formula & space group & case & functional & density of electronic states g(E) within roughly 0.4 eV on either side of the Fermi level [states/eV per atom] \\
\hline
FeSc5Zn4 & P4/mmm & Al(Zn) defect (next to 8 Sc and 6 Zn), 1 in every 16 substituted & HSE06 & 0.498 \\